{"formula": "tetragonal Hf4NiSn (101) surface", "sg": "P4/mcc", "case": "6.3 Å thin film", "xc": "r²SCAN+rVV10", "near-Fermi-level density of states (DOS, window half-width ≈ 0.2 eV) [states/eV per atom]": 0.948}
{"formula": "MgC2", "sg": "P42/mnm", "case": "Ti substituting for Mg, 1 in 16", "xc": "HSE06", "substitution energy E_sub [eV]": -0.27}
{"formula": "orthorhombic RuPdO4", "sg": "Cmmm", "xc": "SevenNet-0 (machine-learned potential)", "E_f [eV atom⁻¹]": -0.72}
{"formula": "hexagonal MoNi5", "sg": "P-62m", "xc": "PET-OMat-S (machine-learned potential)", "G_VRH [GPa]": 80.32, "modulus of elasticity (Hill average) [GPa]": 214.4, "elastic tensor component C11 [GPa]": 341.4, "elastic tensor component C12 [GPa]": 178.6, "elastic tensor component C13 [GPa]": 130.8, "elastic tensor component C33 [GPa]": 377.6}
{"formula": "HfCrFeAl", "sg": "F-43m", "case": "(110) surface, 4.3 Å film", "xc": "mBEEF", "remark": "doubtful: it includes the strain energy of another functional's geometry", "surface formation energy [J/m²]": 2.18}
{"formula": "Ti2CrCN2", "sg": "Immm", "case": "(001) surface, 13.3 Å film", "xc": "HISS", "remark": "doubtful: it includes the strain energy of another functional's geometry", "surface formation energy [J/m²]": 3.11}
{"formula": "cubic VGe (001) surface", "sg": "P2_13", "case": "4.8 Å thin film", "xc": "rMS-RPBEl", "near-Fermi-level density of states (DOS, window half-width ≈ 0.2 eV) [states/eV per atom]": 0.688}
{"formula": "tetragonal ZrTiPd", "sg": "P4/mmm", "xc": "HSE06", "calculated E_gap [eV]": 0.00}
{"formula": "monoclinic Au5Ag2Cu", "sg": "C2/m", "case": "Va_Au^0 (next to 8 Au and 4 Cu), calculated in a cell of 32 atoms", "xc": "HSE06", "near-Fermi-level density of states (DOS, window half-width ≈ 0.4 eV) [states/eV per atom]": 0.237}
{"formula": "orthorhombic Ba2As", "sg": "Pnma", "xc": "r2SCAN", "a-axis length [Å]": 8.181, "cell parameter along the b axis [Å]": 5.020, "unit cell dimension c [Å]": 10.80}
{"formula": "Ta", "sg": "Im-3m", "xc": "HSE06", "near-Fermi-level density of states (DOS, window half-width ≈ 0.2 eV) [states/eV per atom]": 1.025, "average electron speed at the Fermi level [10⁵ m/s]": 7.472}
{"formula": "hexagonal MgPbSSe (11-20) surface", "sg": "P-6m2", "case": "10.0 Å thin film", "xc": "LDA", "electron affinity (EA) [eV]": 4.24}